First-principles data

strontium palladium telluride SrPdTe in #187, (11-20)-oriented surface, 9.2 Å thin film; MVS; conduction band minimum below the vacuum level: 2.76 eV
BaCa4Te5 in C2/m, (110) surface, 8.6 Å film; HSE06; calculated direct band gap: 2.439 eV